Simulation summary

compound & space group & theory & result \\
\hline
Mn1 P1 Ti1 & P-62m & r²SCAN & largest local moment 2.25 μ_B; μ_0M 0.00 T; spin polarization ratio at the Fermi energy (absolute value) 0.00 %; energy advantage of parallel spin alignment over the best alternative arrangement -102 meV per magnetic atom \\
ZnInGaS4 & P21/m & r²SCAN+rVV10 & formation enthalpy -0.86 eV atom⁻¹ \\
Bi2O3 & Cmcm & r²SCAN & net spin moment 0.00 Bohr magnetons per atom \\
Cr1 Ga14 Ge1 Ti4 & I4/m & GGA-PBEsol & ρ 7.16 g/cm3; energy relative to the most stable decomposition products 37 meV per atom; Fermi-level density of states 0.41 per eV per atom \\